Computed values

DFT-r2SCAN run on Sb impurity at the (10-12) symmetric tilt boundary with [1-210] tilt axis in hexagonal close-packed Ru, substituting for Ru 1.3 Å from the boundary plane, one solute atom per 0.69 nm² (remark: this method missed its lab check) finished: segregation energy ΔE_seg from a bulk Ru substitutional site (negative if bound) = -0.20 eV
RPBE run on Ag-segregated Ru(0001)/α-quartz SiO2(0001) coincidence interface, O-terminated, one solute atom per 0.82 nm², matched at 13:4 surface cells, rotated by 13.9°, SiO2 strained by -0.9% and -0.9% (remark: not checked against measurements; an idealized interface, with no sites tried inside the SiO2) finished: solute binding energy at the most stable site relative to a substitutional site in bulk Ru, negative if bound = -1.49 eV